First-principles data

G₀W₀@r2SCAN (with r2SCAN's spin-orbit coupling added) run on KI (Fm-3m) finished: calculated lowest direct energy gap at the G0W0 level including spin–orbit interaction = 6.27 eV, calculated ΔEg (direct minus fundamental, SOC-corrected G0W0) = 0.00 eV
optB86b-vdW run on La3Sb5Te12 (R3m) finished: net magnetic moment μ = 0.00 μ_B/atom
HSE run on Cs2Se2S (Pmc21) finished: calculated bandgap energy = 1.87 eV
r2SCAN+rVV10 run on AgHg2AlTe4 (I-42m) finished: bulk modulus B0 = 46 GPa
r²SCAN run on VRuIr6 (Immm) finished: volume = 13.9 Å³ per atom
r2SCAN+rVV10 run on LiZr2Ir2CuSn2 (R3m) finished: elastic shear modulus = 50 GPa, elastic modulus (E) = 136 GPa
Boltzmann equation in r2SCAN+U, with Mg's mass set to 58.7 run on MgNiO2 (P4/mmm), temperature: 300, grain: 20, mass of: Mg, mass: 58.7 finished: average phonon linewidth-to-frequency ratio at room temperature from the r2SCAN+U Boltzmann transport equation with the mass of one element modified = 1.44 %, κC/(κP + κC) at room temperature (phonon BTE, r2SCAN+U, mass substitution on one element) = 0.61 %, four-phonon scattering fraction for heat-carrying phonons at room temperature (BTE, r2SCAN+U, one element's mass changed) = 6.5 %, mean free path above which phonons carry half of the heat at room temperature (Boltzmann transport equation, r²SCAN+U, altered mass for one element) = 258.5 nm
r2SCAN+U run on Bi3Ni2Sb3O14 (C2) finished: mass per unit volume = 7.78 g/cm³